First-principles data

* Ga$_{2}$InNi$_{3}$ (P6/mmm): r²SCAN formation energy -0.34 eV atom⁻¹
* gallium vanadate (P3$_{1}$21): r²SCAN calculated density 3.30 g/cm^3, formation energy with respect to competing phases 20 meV atom⁻¹, atomization energy per atom 5.46 eV atom⁻¹
* SrAl3 (Cmcm): r²SCAN calculated energy band gap 0.00 eV
* PdIBr (P4$_{2}$/n): r²SCAN V/N 37.0 Å³/atom
* Rh$_{3}$InS$_{6}$ (I4$_{1}$/amd), temperature: 900, bands: hse06, carriers: holes, doping: 19: strained cells' stresses (r2SCAN+rVV10) AMSET input longitudinal modulus 139 GPa
* Bi2SbAsO8 (P21): r2SCAN+rVV10 V/N 12.3 Å³/atom
* PbLa$_{3}$ (Pm$\bar{3}$m): r2SCAN+rVV10 (remark: the magnetic order is undecided) net spin moment 0.22 μB/atom
* Fe$_{3}$MnGe$_{6}$ (P$\bar{4}$c2): r²SCAN calculated density 7.59 g/cm^3, formation energy with respect to competing phases 174 meV atom⁻¹, atomization energy per atom 3.94 eV atom⁻¹, N(E$_{F}$) 0.48 per eV per atom
* MoHf$_{2}$Te$_{2}$(001) slab (I4/mmm): r2SCAN+rVV10 surface energy γ 0.24 J/m^2
* LaAsSe (Pnma): r²SCAN formation energy -1.78 eV atom⁻¹
* VB$_{2}$AsO$_{8}$ (P$\bar{4}$): r²SCAN V/N 12.2 Å³/atom
* Zn$_{4}$Pt(111) slab (Im$\bar{3}$m): r²SCAN surface energy γ 1.19 J/m^2
* Y2Sc4Si6O21 (C2/m): r²SCAN rigidity modulus 72 GPa, Young's modulus of elasticity 188 GPa
* InSbTe (P$\bar{3}$m1): anisotropic Eliashberg theory in r2SCAN anisotropic Eliashberg T$_{c}$ (r2SCAN) 4.3 K
* Al$_{32}$O$_{47}$ (P1): r²SCAN rigidity modulus 160 GPa, Young's modulus of elasticity 396 GPa
* InCu$_{3}$ (P6$_{3}$/mmc): r²SCAN calculated density 9.16 g/cm^3, formation energy with respect to competing phases 21 meV atom⁻¹, atomization energy per atom 3.53 eV atom⁻¹, N(E$_{F}$) 0.32 per eV per atom
* Tb4As3 (I-43d): anisotropic Eliashberg theory in r2SCAN anisotropic Eliashberg T$_{c}$ (r2SCAN) 4.9 K
* Sn$_{14}$Ga$_{2}$Dy(211) slab (F$\bar{4}$3m): r²SCAN surface energy γ 0.62 J/m^2
* WYB$_{4}$ (Pbam), gap: HSE06, wavelength: 285, thickness: 500: r2SCAN with independent particles and HSE06's gap, at long wavelengths static refractive index in the independent-particle approximation 5.32, long-wavelength birefringence in the independent-particle approximation 0.433
* CdBe3Se4 (I-42m), (102) surface: r²SCAN surface energy γ 0.42 J/m^2
* AlZnCaGe$_{2}$ (P3m1): r²SCAN net spin moment 0.00 μB/atom
* MoZn$_{3}$O$_{6}$ (R3): r2SCAN+U bulk modulus K 102 GPa
* C15 Mg$_{2}$La(211) slab (Fd$\bar{3}$m): r²SCAN work function 3.30 eV
* CsSbAs (C2/m): r2SCAN+rVV10 calculated density 4.90 g/cm^3, formation energy with respect to competing phases 13 meV atom⁻¹, atomization energy per atom 2.69 eV atom⁻¹